pristine NiSi(010) in the Pnma setting with b as the smallest lattice parameter, surface Ni atom (bonded to H and 5 Si, and to Ge of the adsorbate; 0.2 Å above the adsorbate-free surface's top heavy atom) beside intact adsorbed GeH4, surface concentration Γ = 0.89 nm⁻² by PBEsol ΔSCF on r²SCAN+rVV10 geometries (remark: its lab check passed, but had no case like this; the thin slab distorts; the surface is metastable, as it has a lower form; partly dissociated, with a bond stretched by over 18%; its calibration, in a metal, may not carry over; at best metastable, as a reacted form is lower) → core-level Ni 2p3/2 binding energy (from the Fermi level, calibrated to one measured line) 853.24 eV